At the GGA-PBEsol level, Y2Sc2GeBiTe2 (space group P2/m) shows an E_form of -1.1 eV atom⁻¹. At the GGA-PBEsol level, the (001) surface of Ag2Se (space group Pnma) (13.8 Å film) shows a valence band maximum below the vacuum level of 5.2 eV. At the r2SCAN+rVV10 level, Bi substituting for Fe in FeNiSnO4 (space group Imma) (1 in 4) shows a substitutional energy of 2.4 eV. At the rVV10 level, Cd_{Nb} (site 3 of 3) in 4Ha-NbSe2 (sublattice concentration 1/12) shows a substitutional energy of 3.0 eV. According to HSE03, trigonal MgPb2S2Se (space group P3m1) has a calculated minimum direct energy gap of 1.107 eV. At the PET-OMat-S (machine-learned potential) level, the (001) surface of MgLaSn (space group I4/mmm) (8.2 Å film) shows a surface energy of 0.5 J/m^2. According to GGA-PBEsol, orthorhombic Y6Au5Sn (space group Cmmm) has a DOS near E_F (about ±0.4 eV) of 0.720 states/eV per atom. According to GGA-PBEsol, orthorhombic MgLaNiAl (space group Cmc2_1) has a Debye temperature derived from elastic moduli of 338.1 K.